Relaxed structures from a DFT study of the etch step (*N)2(*NH)SiF + HF(g) + HF(g) → (*N)2SiF2···*NH2 + HF(g) (HF adding across the Si-N back bond (to *NH), with a second HF as the proton's relay) on β-Si3N4(0001) with 6.0 NH2 and 6.0 NH per nm²

They can include metastable forms and reference structures, such as a clean host or a free molecule. Learned potentials proposed many of the starting structures, and made any amorphous part.

A slab (F3H45N68Si45), relaxed in r2SCAN+rVV10 with the first 60 atoms held:
161
Lattice="13.1581 0 0 -6.5791 11.3953 0 0 0 25" pbc="T T F"
H 10.907 0.976 6
H 6.859 1.361 6
H 1.971 1.461 6
H 4.328 4.775 6
H 0.28 5.159 6
H 8.55 5.26 6
H -2.251 8.573 6
H 6.859 8.958 6
H 1.971 9.058 6
H 4.546 1.866 6.36
H -0.657 2.727 6.36
H 9.269 3.005 6.359
H -2.033 5.664 6.36
H 5.922 6.525 6.36
H 2.689 6.803 6.359
H 4.546 9.463 6.36
H -0.657 10.323 6.36
H -3.89 10.602 6.359
N 8.772 0 7.197
Si 10.487 0.212 7.197
Si 7.731 1.379 7.197
Si 1.52 2.207 7.197
N -0.203 2.392 7.197
N 4.609 2.426 7.197
N 8.752 2.779 7.197
N 2.193 3.798 7.197
Si 3.908 4.011 7.197
Si 1.152 5.177 7.197
Si 8.099 6.006 7.197
N -1.97 6.225 7.197
N 6.376 6.191 7.197
N 2.173 6.577 7.197
N -4.386 7.597 7.197
Si -2.672 7.809 7.197
Si 7.731 8.975 7.197
Si 1.52 9.804 7.197
N -0.203 9.989 7.197
N 4.609 10.023 7.197
N -4.406 10.375 7.197
N 4.386 0 8.649
N 10.985 1.02 8.649
N 1.97 1.372 8.649
N 6.783 1.406 8.649
Si 5.059 1.591 8.649
Si -1.152 2.42 8.649
Si 9.251 3.586 8.649
N -2.193 3.799 8.649
N 4.406 4.818 8.649
N 0.203 5.205 8.649
N 8.549 5.171 8.649
Si -1.52 5.389 8.649
Si 5.427 6.218 8.649
Si 2.672 7.384 8.649
N 4.386 7.597 8.649
N -2.173 8.617 8.649
N 1.97 8.969 8.649
N 6.782 9.003 8.649
Si 5.059 9.188 8.649
Si -1.152 10.017 8.649
Si -3.908 11.183 8.649
N 8.775 -0.001 10.125
Si 10.491 0.197 10.088
Si 7.736 1.39 10.103
Si 1.511 2.215 10.089
N -0.217 2.393 10.098
N 4.612 2.413 10.095
N 8.766 2.789 10.101
N 2.191 3.803 10.121
Si 3.913 4 10.101
Si 1.158 5.193 10.101
Si 8.086 6.005 10.107
N -1.961 6.213 10.093
N 6.359 6.184 10.096
N 2.179 6.594 10.097
N 8.771 7.596 10.122
Si -2.668 7.798 10.102
Si 7.738 8.983 10.101
Si 1.503 9.803 10.104
N -0.221 9.989 10.097
N 4.618 10.01 10.097
N -4.405 10.39 10.095
N 10.998 1.007 11.549
N 1.958 1.386 11.539
N 6.788 1.401 11.547
Si 5.071 1.58 11.553
Si -1.159 2.421 11.555
Si 9.245 3.606 11.566
N 4.399 4.801 11.557
N 0.216 5.214 11.555
N 8.542 5.181 11.56
Si -1.505 5.397 11.559
Si 5.418 6.198 11.561
Si 2.664 7.403 11.561
N -2.177 8.603 11.553
N 1.952 8.976 11.56
N 6.792 9.002 11.552
Si 5.08 9.17 11.552
Si -1.171 10.003 11.56
Si -3.921 11.193 11.56
N -2.187 3.803 11.659
N 4.385 7.591 11.652
N -2.203 11.393 11.651
Si 10.425 0.184 12.939
N 4.553 2.455 12.928
N 8.734 2.72 12.926
N 6.42 6.19 12.942
N -2.007 6.266 12.937
N -0.169 10 12.943
N 4.56 10.041 12.939
N -4.459 10.346 12.935
Si 7.698 1.369 13.026
Si 1.543 2.235 12.969
N -0.164 2.407 12.974
Si 3.896 4.028 13.025
Si 1.14 5.179 13.022
Si 8.118 6.002 13.037
N 2.16 6.544 12.951
Si -2.687 7.838 13.026
Si 7.716 8.956 13.024
Si 1.52 9.795 13.031
N 8.755 0.001 13.144
N 2.185 3.807 13.159
N 8.769 7.599 13.166
H -0.435 3.185 13.586
H -2.419 5.633 13.621
H 2.904 6.513 13.647
H 6.075 6.851 13.637
H 4.112 9.407 13.604
H -0.522 10.649 13.645
H 4.368 1.839 13.711
H -3.829 10.461 13.722
H 9.209 2.933 13.8
H 12.035 1.313 14.241
F 2.005 1.407 14.261
N 6.721 1.269 14.437
N 4.318 4.911 14.441
N 0.135 5.056 14.418
N -2.256 8.72 14.44
N 6.714 8.845 14.425
N 11.086 0.965 14.451
N 8.693 5.235 14.459
N 2.118 9.041 14.459
H 5.295 5.106 14.604
H -0.535 5.791 14.592
H -1.283 8.9 14.633
H 6.056 9.587 14.6
H 6.195 2.094 14.687
H 1.805 8.11 14.69
H 8.462 4.314 14.799
H 10.489 1.75 14.883
H 11.117 0.26 15.185
H 7.252 0.942 15.241
H 8.906 5.848 15.231
H 3.858 4.601 15.286
H 0.611 4.777 15.264
H -2.763 8.479 15.279
H 7.196 8.576 15.271
H 2.109 9.654 15.267
F 9.507 2.556 15.653
H 9.117 1.396 16.158
F 8.891 0.435 16.412

A slab (F3H45N68Si45), relaxed in r2SCAN+rVV10 with the first 60 atoms held:
161
Lattice="13.1581 0 0 -6.5791 11.3953 0 0 0 25" pbc="T T F"
H 10.907 0.976 6
H 6.859 1.361 6
H 1.971 1.461 6
H 4.328 4.775 6
H 0.28 5.159 6
H 8.55 5.26 6
H -2.251 8.573 6
H 6.859 8.958 6
H 1.971 9.058 6
H 4.546 1.866 6.36
H -0.657 2.727 6.36
H 9.269 3.005 6.359
H -2.033 5.664 6.36
H 5.922 6.525 6.36
H 2.689 6.803 6.359
H 4.546 9.463 6.36
H -0.657 10.323 6.36
H -3.89 10.602 6.359
N 8.772 0 7.197
Si 10.487 0.212 7.197
Si 7.731 1.379 7.197
Si 1.52 2.207 7.197
N -0.203 2.392 7.197
N 4.609 2.426 7.197
N 8.752 2.779 7.197
N 2.193 3.798 7.197
Si 3.908 4.011 7.197
Si 1.152 5.177 7.197
Si 8.099 6.006 7.197
N -1.97 6.225 7.197
N 6.376 6.191 7.197
N 2.173 6.577 7.197
N -4.386 7.597 7.197
Si -2.672 7.809 7.197
Si 7.731 8.975 7.197
Si 1.52 9.804 7.197
N -0.203 9.989 7.197
N 4.609 10.023 7.197
N -4.406 10.375 7.197
N 4.386 0 8.649
N 10.985 1.02 8.649
N 1.97 1.372 8.649
N 6.783 1.406 8.649
Si 5.059 1.591 8.649
Si -1.152 2.42 8.649
Si 9.251 3.586 8.649
N -2.193 3.799 8.649
N 4.406 4.818 8.649
N 0.203 5.205 8.649
N 8.549 5.171 8.649
Si -1.52 5.389 8.649
Si 5.427 6.218 8.649
Si 2.672 7.384 8.649
N 4.386 7.597 8.649
N -2.173 8.617 8.649
N 1.97 8.969 8.649
N 6.782 9.003 8.649
Si 5.059 9.188 8.649
Si -1.152 10.017 8.649
Si -3.908 11.183 8.649
N 8.773 0.002 10.124
Si 10.495 0.2 10.108
Si 7.74 1.39 10.098
Si 1.506 2.216 10.09
N -0.22 2.391 10.099
N 4.617 2.416 10.094
N 8.758 2.796 10.097
N 2.192 3.805 10.124
Si 3.914 4.002 10.103
Si 1.159 5.195 10.102
Si 8.083 6.005 10.104
N -1.959 6.214 10.096
N 6.358 6.184 10.097
N 2.182 6.594 10.098
N 8.772 7.595 10.126
Si -2.67 7.796 10.094
Si 7.734 8.982 10.103
Si 1.512 9.806 10.102
N -0.216 9.987 10.092
N 4.619 10.009 10.095
N -4.4 10.385 10.098
N 1.974 1.391 11.536
N -2.182 8.613 11.547
Si -1.163 10.013 11.544
N 4.385 0.001 11.629
N 10.982 1.001 11.563
N 6.792 1.416 11.552
Si 5.071 1.584 11.551
Si -1.168 2.396 11.565
Si 9.251 3.609 11.555
N 4.414 4.792 11.564
N 0.217 5.223 11.558
N 8.54 5.185 11.561
Si -1.5 5.387 11.557
Si 5.416 6.203 11.563
Si 2.667 7.405 11.562
N 1.955 8.978 11.557
N 6.795 8.992 11.554
Si 5.076 9.183 11.558
Si -3.913 11.199 11.555
N -2.187 3.8 11.658
N 4.386 7.593 11.654
N -0.15 2.4 12.946
N 4.544 2.434 12.942
N 8.738 2.745 12.932
N 6.421 6.206 12.947
N -2.017 6.265 12.937
N 2.165 6.533 12.946
N -0.157 10.001 12.925
N 4.574 10.06 12.93
N -4.438 10.346 12.934
Si 7.741 1.369 13
Si 1.534 2.236 12.965
Si 3.898 4.019 13.029
Si 1.141 5.168 13.024
Si 8.116 6.003 13.034
Si -2.707 7.825 12.981
Si 7.709 8.979 13.032
Si 1.542 9.808 13.026
Si 10.48 0.231 13.052
N 8.763 0.005 13.166
N 2.191 3.803 13.167
N 8.763 7.61 13.186
H -0.49 3.069 13.636
H -2.458 5.632 13.607
H 2.915 6.497 13.636
H 6.075 6.876 13.633
H 4.244 1.792 13.672
H 9.434 2.776 13.672
H 4.228 9.433 13.653
H -0.599 10.506 13.686
H -4.058 10.72 13.795
F 2.01 1.404 14.252
H 6.173 2.3 14.419
N 4.334 4.903 14.442
N 0.144 5.063 14.425
N 8.71 5.217 14.447
N 6.721 8.903 14.44
N 2.08 9.003 14.444
N 10.92 1.027 14.484
N 6.853 1.548 14.507
N -2.135 8.628 14.472
H 5.31 5.117 14.588
H -0.554 5.77 14.592
H 1.811 8.051 14.633
H -1.133 8.475 14.577
H 6.106 9.682 14.628
H 11.863 1.315 14.68
H 8.465 4.272 14.703
H -2.184 10.022 14.715
H 6.336 0.75 14.868
F -2.074 11.049 14.918
H 10.246 1.315 15.181
H 3.896 4.579 15.293
H 0.601 4.768 15.275
H 8.735 5.8 15.272
H -2.598 8.19 15.265
H 7.196 8.608 15.281
H 2.174 9.563 15.277
H 7.884 2.009 15.446
F 8.662 2.396 15.99
